Calculations on LiAu3TiTe4 (space group P-43m) with r²SCAN+rVV10 shifted to the HSE06 gap yield a direct contribution to the absorption coefficient at 589 nm of 27 per μm and a theoretical maximum power conversion efficiency of a 0.5 μm thick solar cell from direct absorption of 21.8 %.

With r2SCAN, we obtain for WCrP2 (space group Pmc21) a distance between the nearest chromium and phosphorus atoms of 2.33 Å and a distance between the nearest tungsten and phosphorus atoms of 2.43 Å.

Calculations on HfZrNiP (space group P21/m) with r2SCAN yield a resistivity × MFP, worst axis of 35.6 ×10⁻¹⁶ Ω m².

With r²SCAN+rVV10, we obtain for C4H6O6Zn (space group P21/c) a 46 component of the elastic stiffness tensor in Voigt notation of 1.3 GPa.

With r²SCAN+rVV10, we obtain for C15H13Br2ClN2O3 (space group P-1) an effective mass of holes at 20° to the ac-plane normal of 2.3 m₀, a hole effective mass at 10 degrees from the crystallographic a direction of 5.4 m₀ and a m* of holes at 6° from the normal to (001) of 33 m₀.

With r2SCAN, we obtain for ZnH2C4O4 (space group C2/c) a m* of holes at 18° from the normal to (001) of 8.2 m₀, a hole effective mass at 18 degrees from the crystallographic a direction of 9.3 m₀ and a hole effective mass along b of 17 m₀.

With HSE06, we obtain for MgCo2Mn4O12 (space group C2) a calculated E_gap of 3.24 eV.

With r²SCAN+rVV10, we obtain for BaAlBi2 (space group Cmcm) a volume-normalised absorption cross-section of a small spherical particle in water over 400–700 nm of 13 μm²/μm³ and a volume-normalised absorption cross-section of a small spherical particle in water over 700–1350 nm of 6.3 μm²/μm³.

With r²SCAN+U, we obtain for FeAlTiO5 (space group Cmc21) a bulk elastic modulus of 201 GPa.

With r²SCAN+rVV10, we obtain for C18H20N4NiO6 (space group P-1) a 44 component of the elastic stiffness tensor in Voigt notation of 10.1 GPa, a 55 component of the elastic stiffness tensor in Voigt notation of 5.0 GPa, a 66 component of the elastic stiffness tensor in Voigt notation of 11.9 GPa, a 14 component of the elastic stiffness tensor in Voigt notation of -1.0 GPa, a 15 component of the elastic stiffness tensor in Voigt notation of -2.0 GPa and a 16 component of the elastic stiffness tensor in Voigt notation of 3.2 GPa.

Calculations on Sc2TiNbGe2 (space group P-4m2) with r2SCAN yield a distance between the nearest niobium and germanium atoms of 2.76 Å, a distance between the nearest titanium and germanium atoms of 2.76 Å and a distance between the nearest scandium and germanium atoms of 2.83 Å.

Calculations on CsLi2Br3 (space group Pbcn) with r2SCAN yield a band gap E_g neglecting spin-orbit coupling (r2SCAN) of 5.30 eV.

With r2SCAN, we obtain for TlAg2CuF8 (space group I-4) a m_e* of 46.00 m₀.

With r2SCAN, we obtain for Sc4Zr3TaN8 (space group R-3m) a volume-normalised absorption cross-section of a small spherical particle in water over 400–700 nm of 47 μm²/μm³ and a volume-normalised absorption cross-section of a small spherical particle in water over 700–1350 nm of 2.8 μm²/μm³.

Calculations on AgAu4Sn (space group C2/m) with r2SCAN yield an Ag 4d orbital occupancy per atom of 9.9, a band center ε_4d − E_F of occupied Ag states of -4.76 eV, an Au 5d orbital occupancy per atom of 9.7, a band center ε_5d − E_F of occupied Au states of -4.53 eV, a Sn 5s orbital occupancy per atom of 1.7 and a band center ε_5s − E_F of occupied Sn states of -7.33 eV.

Calculations on Ca2AmNbO6 (space group Pc) with r2SCAN yield a magnetization of 0.52 T.

Calculations on YPuO4 (space group P4/mmm) with r2SCAN yield a formation enthalpy of -3.48 eV atom⁻¹.

Calculations on NiRhPt2 (space group P4/mmm) with r2SCAN yield a Ni-projected spin moment magnitude from a calculation with spin-orbit coupling of 0.98 μB, a Rh-projected spin moment magnitude from a calculation with spin-orbit coupling of 0.48 μB, a Pt-projected spin moment magnitude from a calculation with spin-orbit coupling of 0.22 μB and a total spin magnetization with SOC of 1.80 μB per formula unit.

Calculations on YRuGe (space group I4/mmm) with r2SCAN yield a mean atoms-in-molecules (AIM) basin volume for Y of 16.3 Å³, a mean atoms-in-molecules (AIM) basin volume for Ru of 18.3 Å³ and a mean atoms-in-molecules (AIM) basin volume for Ge of 24.8 Å³.

With r²SCAN+SOC, we obtain for C18H18AuN6NaO2S6 (space group P-1) a r2SCAN+SOC band gap of 1.57 eV.

With r2SCAN, we obtain for FeRhPt6 (space group P4/mmm) a Fermi-level density of states g(E_F) in the presence of SOC of 1.09 per eV per atom and an E_coh with spin-orbit coupling of 5.23 eV atom⁻¹.

With r²SCAN+SOC, we obtain for CsCu2Sc3Te6 (space group C2/m) a valence-band spin splitting of 0.00 meV, an α (VB spin splitting) of 0.00 eV Å, a spin splitting Δ_CB of 0.00 meV and a spin-splitting coefficient α_CB of 0.00 eV Å.

Calculations on SrLa3P4 (space group P2/c) with r²SCAN+rVV10 yield a distance between the nearest lanthanum and phosphorus atoms of 2.96 Å and a distance between the nearest strontium and phosphorus atoms of 3.09 Å.

Calculations on C3H7NS (space group P212121) with r²SCAN+rVV10 shifted to the HSE06 gap yield a refractive index extrapolated to infinite wavelength of 1.75, a high-frequency dielectric constant of 3.08, a real refractive index (589 nm) of 1.80, a static electronic birefringence of 0.188, a birefringence (λ = 589 nm) of 0.232 and an Abbe number V_d of 21.